First-principles data

Mn2NiSi [I-4m2] | r2SCAN with spin–orbit coupling | local orbital moment on Ni for spin quantisation along the c axis: 0.002 μB | μ_orb of Ni (spins ∥ a): 0.000 μB
NaO3Pu [Pnma] | DFT (r2SCAN) | me* along c: 2.3 mₑ | me*[010]: 2.5 mₑ | me*[100]: 3.0 mₑ
MnPd6Sb [P4/mmm] | DFT (r2SCAN) | logarithmic derivative of the magnetic moment with respect to volume: 0.21 | bulk modulus: 163 GPa
Al2Au4MgY [R-3m] | DFT (r2SCAN) | average Bader charge of Y: 1.82 e | average Bader charge of Mg: 1.64 e | average Bader charge of Au: -1.65 e | average Bader charge of Al: 1.57 e
CrO6PoSc [P-31c] | DFT (r2SCAN) | average Bader charge of Sc: 2.18 e | average Bader charge of Cr: 1.97 e | average Bader charge of Po: 2.81 e | average Bader charge of O: -1.16 e
Au7Pd5Sr [Imm2] | DFT (r2SCAN) | formation energy from the elements: -0.3 eV/atom
Ta5Nb2Pt [C2/m] | DFT (r2SCAN) | formation energy from the elements: -0.2 eV/atom
Fr2NbO4Tl [I-4] | DFT (r2SCAN) | electron effective mass mn* (density of states): 1.0 mₑ | effective density of states in the conduction band at 300 K: 2.7e+19 cm⁻³ | CB1–CB2 separation: 2.09 eV | hole eff. mass: 6.1 mₑ | mdh*: 15 mₑ | NV (300 K): 1.5e+21 cm⁻³
CuCo4InSe8 [F-43m] | DFT (r2SCAN) | Co–Se nearest-neighbor distance: 2.39 Å | Cu–Se nearest-neighbor distance: 2.46 Å | In–Se nearest-neighbor distance: 2.54 Å
cubic Sn3Y | DFT (r2SCAN) | small-sphere absorption in water over the 400–700 nm range: 11 μm²/μm³ | small-sphere absorption in water over the 700–1350 nm range: 2.6 μm²/μm³
Co8IrS8 [Fm-3m] | DFT (r2SCAN) (remark: metallic, and in good metals electrons carry most of the heat) | K/G: 1.59 | longitudinal wave velocity: 5.96 km s⁻¹ | S-wave velocity VS: 3.49 km s⁻¹ | mean sound velocity vm: 3.87 km s⁻¹ | Debye temperature: 479 K | minimum lattice contribution to the thermal conductivity: 1.2 W m-1 K-1
Ba2RhRuSi2 [P-4m2] | r2SCAN+rVV10 | plasma energy ħω_p: 2.47 eV | RMS Fermi velocity: 3.79 ×10⁵ m/s | ρ0 × λ: 31.9 ×10⁻¹⁶ Ω m² | lowest plasma frequency ωp: 2.31 eV | highest plasma frequency ωp in any direction: 2.54 eV | ρλ along the most favorable axis: 30.4 ×10⁻¹⁶ Ω m²